Formula  Symmetry  Case  Theory  Mean atomic volume [Å³/atom]
cubic CsTlCl3  #225  +2% [110] uniaxial strain  DFT-PBEsol  34
B20-type MnGe  -  +1.5% biaxial strain parallel to (001)  MACE-MPA-0 (machine-learned potential)  14